Calculations on V_O near the SiO2/polar-face 4H-SiC interface (model 3) (5.3 Å into a-SiO2 from interface 1 (a-SiO2 on Si-face (0001) 4H-SiC), 2 Si neighbors) with HSE06 (remark: one site in one model; not converged with the cell's size; this method missed its lab check) yield an effective electron correlation energy, U_eff, of the defect in charge state +1 of -2.15 eV.